DFT results

trigonal ordered KTaSe₀.₅S₁.₅ [P3m1] by r2SCAN (remark: without LO-TO splitting) => highest-frequency Γ mode without LO–TO splitting 386 cm^-1
δ′-NbN [P6₃/mmc] by r2SCAN (remark: without LO-TO splitting) => highest-frequency Γ mode without LO–TO splitting 665 cm^-1
orthorhombic V₃Cu [Cmmm], under 5 GPa by r2SCAN (remark: without LO-TO splitting) => highest-frequency Γ mode without LO–TO splitting 294 cm^-1
K2NaIrH6 [Fm-3m], -1.6% biaxial strain in the (110) plane by r2SCAN (remark: without LO-TO splitting) => highest-frequency Γ mode without LO–TO splitting 2062 cm^-1